Computed values

We ran PBEsol+SOC on a (10-11)-oriented U2PN2 surface (P-3m1, trigonal) (11.6 Å thick film) (remark: doubtful) and found that its workfunction is 2.4 eV.

We ran DFT (r2SCAN) on a (1 1 0)-oriented Co2PtAl3 surface (P4/mmm, tetragonal) (7.9 Å thick film) and found that its workfunction is 5.0 eV.

When the (001) surface of Sc5CN4 (I4/m) (9.0 Å film) is calculated with optB88-vdW, the workfunction is 4.4 eV.

We ran SOGGA on a (0001)-oriented Pd3Ag surface (P6_3/mmc, hexagonal) (9.1 Å thick film) and found that its workfunction is 5.1 eV.

When a (1 1 0)-oriented LaHfRh2 surface (P4/mmm, tetragonal) (6.9 Å thick film) is calculated with HSEsol, the workfunction is 3.3 eV.

When a (1 1 0)-oriented MnAgZn surface (P4/nmm, tetragonal) (3.9 Å thick film) is calculated with DFT (r2SCAN), the workfunction is 4.5 eV.

When a (1 1 0)-oriented V8Co surface (I4/mmm, tetragonal) (6.2 Å thick film) is calculated with hybrid DFT (HSE06), the workfunction is 5.0 eV.

We ran r²SCAN+SOC on a (1 0 0)-oriented SrMg2PtGa surface (I4mm, tetragonal) (8.7 Å thick film) and found that its workfunction is 3.4 eV.

We ran rVV10 on a (1 1 0)-oriented RuCuZn2 surface (Fm-3m, cubic) (8.3 Å thick film) and found that its workfunction is 4.8 eV.

When a (11-20)-oriented Ba2AgCu surface (R3m, rhombohedral) (4.6 Å thick film) is calculated with hybrid DFT (HSE06) (remark: doubtful), the workfunction is 2.6 eV.

When a neutral H vacancy in a sheet of LuHCl (24-atom cell) is calculated with hybrid DFT (HSE06) (remark: doubtful), the workfunction is 3.7 eV.

When a 2D form of BiSb2Te4 (R-3m, rhombohedral) (layer number N = 1) is calculated with HSE03, the workfunction is 4.3 eV.